When In replacing Cd (In_Cd) in wurtzite CdO (under -1% of biaxial strain in the (0001) plane, 1 in 18) is calculated with DFT (PBEsol), the unit-cell parameter a is 3.601 Å, the mean dopant-site bond length (CN = 4) is 2.085 Å and the per-atom volume change ΔV/V0 is 0.098 %.